Calculated properties

ThAu4 in C2/m | DFT (r2SCAN) | volume per atom: 21.0 Å3/atom